DFT results

Zn3Co2Sc3 (space group P-62m), Zn_{i}^{0}, simulation box of 24 atoms by HSE → density of states within about 0.4 eV of the Fermi energy 0.548 states/eV per atom
Pd5CrTe (space group P4/mmm), I_{Te}, substituted fraction x = 1/4 by r²SCAN+rVV10 (remark: not the ground state) → density of states within about 0.4 eV of the Fermi energy 0.825 states/eV per atom, spin polarization ratio near the Fermi energy 58.17 %, total spin magnetic moment of the cell 16 μB, maximum atom-resolved spin moment 3.654 μB
Y2Ge (space group P31m), Al_{Ge} (site 2 of 2), substituted fraction x = 1/9 by r²SCAN → density of states within about 0.4 eV of the Fermi energy 1.107 states/eV per atom
Pt5Se6Te4 (space group P-3m1), Nb substituting for Pt (next to 3 Se and 3 Te), 1 in 20 by TM → density of states within about 0.4 eV of the Fermi energy 0.377 states/eV per atom